{"compound": "RuRh2Pt", "space_group": "I-4m2", "method": "DFT-HSE06", "density of states within about 0.4 eV of the Fermi energy [states/eV per atom]": 0.897}
{"compound": "Au3V", "space_group": "P6_3/mmc", "system": "(0001) surface plane, film thickness 9.2 Å", "method": "DFT-r2SCAN", "remark": "not the ground state; doubtful: it includes the strain energy of another functional's geometry", "γ_surf [J/m^2]": 0.96}
{"compound": "Ni5Rh6", "space_group": "P-1", "method": "MACE-MPA-0 (machine-learned potential)", "volume per atom [A^3/atom]": 12.9}
{"compound": "NiRhMo2", "space_group": "Pmmm", "method": "DFT-r2SCAN", "density of states within about 0.2 eV of the Fermi energy [states/eV per atom]": 0.735, "avg. Fermi velocity vF [10⁵ m/s]": 3.627}